| Formula | Case | Method | Remark | (+4/+3) charge transition level above the a-InGa3Zn2O8 VBM [eV] |
|---|---|---|---|---|
| an O vacancy with added S near the interface of amorphous Al2O3 on amorphous InGa3Zn2O8 | 0.3 Å into the amorphous InGa3Zn2O8 from interface 1 | TASK | one site in one model; a metastable level in HSE06; the glass itself may hold the carrier; includes a wider rearrangement of the stack; an unsure charge correction; the same calculation in HSE06 missed its lab check | 2.21 |